When 2,2,6,6-tetramethyl-3,5-heptanedione (enol) adsorbed on model SiOCH: methylated a-SiO2, 2.8 Si-CH3 nm⁻², 1.4 OH nm⁻² (1.45 nm² surface unit cell, gas-phase pressure of 10 Pa) is calculated with transition-state theory on r²SCAN+rVV10 (remark: not checked against measurements; one patch of a glass that a learned potential made; the slab may have a lower form), the common logarithm of the fraction of sites occupied by the intact molecule at equilibrium at 250 °C, disregarding reactions is -5.3. When methoxo(methyl)bis(methylcyclopentadienyl)hafnium adsorbed on a full inhibitor layer of acetic acid (bound by AcOH → C2H3O2* + ½ H2; 7.4 per nm²), less one molecule per cell, on bare W(110) (1.48 nm² cell, gas at 10 Pa) is calculated with transition-state theory on optB88-vdW//r²SCAN+rVV10 (remark: not checked against measurements; with estimated vibrations), the common logarithm of the fraction of sites occupied by the intact molecule at equilibrium at 250 °C, disregarding reactions is -8.7. When Mo(CO)6 adsorbed on a full inhibitor layer of acetylacetone (enol) (bound by Hacac + NH2* → C5H7O2* + NH3; 3.4 per nm²), less one molecule per cell, on amorphous Si3N4 with 4.3 NH2 and 4.3 NH per nm² (1.16 nm² cell, gas at 10 Pa) is calculated with transition-state theory on HSE06-D3(BJ)//r²SCAN+rVV10 (remark: not checked against measurements; one patch of a glass that a learned potential made; the slab has a lower form; with estimated vibrations), the common logarithm of the fraction of sites occupied by the intact molecule at equilibrium at 250 °C, disregarding reactions is -7.4. We ran transition-state theory on optB88-vdW//r²SCAN+rVV10 on (ethylcyclopentadienyl)(pyrrolyl)ruthenium adsorbed on a full inhibitor layer of bis(dimethylamino)dimethylsilane (bound by SiMe2(NMe2)2 → SiC6H17N2* + ½ H2; 1.9 per nm²), less one molecule per cell, on clean Ru(0001) surface (1.57 nm² surface unit cell, gas-phase pressure of 10 Pa) (remark: not checked against measurements; with estimated vibrations) and found that its common logarithm of the fraction of sites occupied by the intact molecule at equilibrium at 250 °C, disregarding reactions is 0.0.